Calculated properties

[PET-OMAD-S+D3(BJ) (machine-learned potential)] Zn3SeS2 (Imm2): energy of mixing from ZnSe and ZnS in the F-43m structure = 4.601 meV/atom
[DFT (LDA)] Zn4SeS3 (P-43m) (remark: doubtful: it includes the strain energy of another functional's geometry): energy of mixing from ZnSe and ZnS in the F-43m structure = 7.768 meV/atom